Simulation summary

Calculations on VRhCoZn (I-4m2) (under 20 GPa) with HSE06 hybrid DFT yield a DOS near EF (about ±0.2 eV) of 0.319 states/eV per atom and a ⟨vF⟩ of 5.293 10⁵ m/s. With LDA (VWN), we obtain for Bi2O2Te (bismuth oxytelluride) (I4/mmm) (+1.6% equibiaxial strain in (110), other strain components zero) a DOS near EF (about ±0.2 eV) of 0.079 states/eV per atom. With r2SCAN meta-GGA, we obtain for IrPd3 (I4/mmm) a DOS near EF (about ±0.2 eV) of 1.516 states/eV per atom, a ⟨vF⟩ of 2.805 10⁵ m/s, a free-carrier plasma energy averaged over all directions of 5.316 eV, an unscreened plasma energy in the basal plane of 5.907 eV, a c-axis Drude plasma frequency of 3.875 eV and a directionally averaged resistivity–mean free path product of 7.480 10⁻¹⁶ Ω m². With SCAN, we obtain for Ta2SiGe3 (C2) a DOS near EF (about ±0.2 eV) of 0.289 states/eV per atom. With DFT (PBEsol), we obtain for MoMn2Pt (P4/mmm) (at the lattice parameters of CrMn2Pt) a DOS near EF (about ±0.2 eV) of 0.771 states/eV per atom, a ⟨vF⟩ of 4.120 10⁵ m/s, a spin polarization near the Fermi level of -19.63 % and a maximum site-projected spin moment of 1.003 Bohr magnetons. Calculations on CGeSi3 (R3m) with DFT (PBEsol) yield a DOS near EF (about ±0.2 eV) of 0.153 states/eV per atom. Calculations on ScIrGa2 (Cmcm) (+1.5% uniaxial strain along [010]) with HSE06 hybrid DFT yield a DOS near EF (about ±0.2 eV) of 0.474 states/eV per atom, a strain energy Es of 1.836 meV per atom and a σ_uniaxial (tensile > 0) of 2.279 GPa. With LDA (VWN), we obtain for TaRhPt (Imm2) a DOS near EF (about ±0.2 eV) of 0.665 states/eV per atom and a ⟨vF⟩ of 4.543 10⁵ m/s. With WC, we obtain for Sc2NbGaC (P4/mmm) a DOS near EF (about ±0.2 eV) of 0.613 states/eV per atom. Calculations on Pt6AgSb (Fm-3m) with r2SCAN meta-GGA yield a DOS near EF (about ±0.2 eV) of 0.694 states/eV per atom. Calculations on AgCu (Pmma) with DFT (PBEsol) yield a DOS near EF (about ±0.2 eV) of 0.321 states/eV per atom, a ⟨vF⟩ of 9.960 10⁵ m/s, a Hill shear modulus of 25.58 GPa, a VRH Young's modulus of 72.27 GPa, a free-carrier plasma energy averaged over all directions of 8.631 eV and a directionally averaged resistivity–mean free path product of 7.720 10⁻¹⁶ Ω m². With SCAN, we obtain for In2NAs (P-4m2) (-2.4% equibiaxial strain in (001), other strain components zero) a DOS near EF (about ±0.2 eV) of 0.173 states/eV per atom and a ⟨vF⟩ of 3.006 10⁵ m/s.